Computed values

r2SCAN gives Si substituting for Al at the metastable form of the coincidence interface of Al-terminated θ-CuAl2(001) with N-terminated WC-type TaN(0001) (most stable site, one solute atom per 1.08 nm², matched at 3:15 surface cells, rotated by 15°, TaN strained by 0.1% and -3.7%) (remark: an idealized interface, with no sites tried inside the TaN; the clean interface may be only metastable; a lower structure may exist) a distance between the silicon solute and its closest copper neighbor of 2.36 Å, a distance between the silicon solute and its closest aluminum neighbor of 2.40 Å, a QTAIM charge of the Si solute of -0.98 e and a Voronoi volume VV of solute Si of 13.4 Å3.